DFT results

With PET-MAD-S 1.6 (machine-learned potential), we obtain for trigonal InAl3AsSb3 (P3m1, No. 156) (in the unit cell of InGa3AsSb3) a lowest zone-centre optic mode frequency (negative when imaginary) of 32.41 cm^-1.
With HSE, we obtain for tetragonal MoRu4Al3 (P4/mmm, No. 123) (remark: without LO-TO splitting) a highest Γ-point phonon frequency of 390 cm^-1.